At the r²SCAN level, Ca3Mg2Sb2Te2 (space group R-3m) shows an atomic volume of 30 Å³ per atom.

According to r2SCAN+rVV10, AgTi2TaS6 (space group P-31m) has an enthalpy of formation of -1.2 eV/atom.

According to r²SCAN, Zr5Pt3 (space group P63/mcm) has an atomic volume of 20 Å³ per atom.

According to GGA-PBEsol, monoclinic As2MoRu2Zr (space group P21/m) has an atomic volume of 15 Å³ per atom.

At the r²SCAN level, rhombohedral BaCO3 (space group R3m) shows a net spin moment of 0.0 μ_B/atom.

At the GGA-PBE level, tetragonal AlSc2Zr (space group I4/mmm) shows a net spin moment of 0.0 μ_B/atom.

At the r²SCAN level, rhombohedral NNa3O4 (space group R3c) shows an atomic volume of 11 Å³ per atom.

At the r²SCAN level, CaCu2 (space group Imma) shows a crystal density of 5.10 g/cm³, a ΔE vs. competing phases of 19 meV/atom, a cohesive energy E_c of 3.38 eV/atom and a DOS at E_F of 0.37 per eV per atom.

According to DD-r2SCANH, Li2PO2N (space group Cmc21) has a difference between the lowest direct and fundamental band gaps (E_dir − E_g) in DD-r2SCANH of 0.03 eV.

At the r2SCAN+rVV10 level, the (100) surface of sulvanite-type Cu3TaS4 (space group P-43m) shows an IE (semilocal DFT) of 4.77 eV and an electron affinity E_ea calculated with a semilocal XC functional of 2.71 eV.

According to r2SCAN+rVV10, orthorhombic GdIO (space group Pmmn) has an atomic volume of 28 Å³ per atom.

According to r²SCAN, tetragonal AcPb2Pt2 (space group P4/nmm) has an atomic volume of 25 Å³ per atom.

According to r²SCAN, tetragonal O7Si2Sr2Zn (space group P-421m) has an enthalpy of formation of -3.0 eV/atom.

According to r²SCAN, the (101) surface of LiBaPt (space group Pnma) has an E_surf of 0.6 J m-2.

According to r²SCAN, the (0001) face of hexagonal InNbS2 (space group P-6m2) has an E_surf of 0.2 J m-2.

At the r²SCAN level, H in an interstitial position (H_i) in tetragonal Lu5Pt2Sb (space group I4/mcm) shows an E_b of one added H atom of 1.06 eV, a lattice volume expansion due to a single hydrogen interstitial of 2.5 Å3 and a M_tot(host cell + one H atom) − M_tot(host cell) of 0.00 Bohr magnetons.